Simulation summary

When InSc2Y3As6 (P3m1) is calculated with r²SCAN+SOC (remark: doubtful: it includes the strain energy of another functional's geometry), the energy of formation is -1.43 eV/atom.